Computed values

CH₃O adsorbed on the Ru (10-11) facet | rev-vdW-DF2 | shortest O-Ru distance (adsorbate O, surface Ru) 2.12 Å | intramolecular C–H bond length of the adsorbed species 1.10 Å | intramolecular C–O bond length of the adsorbed species 1.44 Å
Mo(110) (bare) against a-Si₃N₄ terminated by NH₂ at 4.3 per nm² and NH at 4.3 per nm², initial uptake of bis(ethylbenzene)molybdenum after the inhibitor aniline (100 Pa; a full layer wherever it stays), under 10 Pa of precursor | transition-state theory on r²SCAN+rVV10 (no better than guessing on published processes) (remark: this method missed its lab check on sticking probabilities; first steps on ideal surfaces, not a film's selectivity; one patch of a glass that a learned potential made; the slab has a lower form; this approach missed its lab check on selectivity; uptake on Mo(110) is rough; uptake on Si3N4 is rough) | log10 of the ratio of the uptake rate on Mo(110) to that on Si₃N₄ at 150 °C -7.2 | log10 of the ratio of the uptake rate on Mo(110) to that on Si₃N₄ at 250 °C -5.7 | log10 of the ratio of the uptake rate on Mo(110) to that on Si₃N₄ at 350 °C -4.6
diamond cubic Si (Fd-3m), Cu on Si's site, charge 0, spin 1/2, about Cs symmetry, nucleus: Cu with 4 Si at 2.28 to 2.37 Å, part of the defect, 2.37 Å from the atom with the most spin | HSE06 hybrid DFT (remark: not the lowest state that a search found; not HSE06's ground state; may be spin-contaminated; sensitive to the k-mesh) | Voronoi spin population of the atom 0.173 electrons | net s-electron spin within the atom's projector augmented-wave sphere -0.002 electrons | site-projected net spin of p character (PAW sphere) 0.035 electrons | d-projected spin magnetization within the atom's PAW sphere 0.042 electrons
Σ81 (778)[1-10] symmetric tilt grain boundary in bcc W | r2SCAN meta-GGA | shortest W-W contact 2.42 Å
gaseous TeCl(OH) | PBE0-D3(BJ) | d(Te-Cl), centre to ligand 2.330 Å | d(Te-O), centre to ligand 1.942 Å | IAO net atomic charge on the central tellurium atom 0.73 e | central-atom Te charge from Bader charge analysis 1.01 e
reaction TaCp(CO)2* → Ta(CO)2* + (Cp)* on Al-terminated Al3Ta(110) | r²SCAN+rVV10//rev-vdW-DF2 (remark: this method puts whole depositions too far uphill) | reaction energy for separately adsorbed reactants and products 1.52 eV
an isolated pair of neutral Co and Tc atoms, lowest electronic state found, relative to the separate atoms | scalar-relativistic MP2 (remark: not checked against measurements; less sure, as one determinant describes the pair poorly; far from CCSD(T), as second order isn't enough) | interatomic potential at 1.2 Å 31.27 eV | interatomic potential at 1.5 Å 1.383 eV | interatomic potential at 1.8 Å -5.986 eV
InGaZnO4 (P2/m), interstitial Ga, with its cations ordered, net spin 1 μB at charge +2 and 0 μB at charge +1, in a metastable form at charge +1 | HISS (remark: one charge is never the lowest (negative U); the same atoms are lower as another defect; such values missed their lab check) | Franck–Condon energy EFC in final charge state +2, from the ground-state geometry of initial charge state +1 1.14 eV | Huang–Rhys factor on the q = +2 potential energy surface, starting from the q = +1 structure 23 | effective mode energy in charge state +2, one-dimensional +2/+1 configuration coordinate 45 meV | Franck–Condon energy EFC in final charge state +1, from the ground-state geometry of initial charge state +2 0.85 eV | Huang–Rhys factor on the q = +1 potential energy surface, starting from the q = +2 structure 18 | effective mode energy in charge state +1, one-dimensional +2/+1 configuration coordinate 42 meV